Q: What does HSE06 give for the (100) surface of Nb8Ir [I4/mmm] (9.7 Å film)?
A: The work function is 3.65 eV.

Task: estimate the TPSSh result for neutral In_Al in trigonal Al2InSc3N6 [P-3m1] (supercell size: 48 atoms).
Answer: theoretical widest gap near the Fermi level 1.997 eV and theoretical gap between filled and empty levels 1.997 eV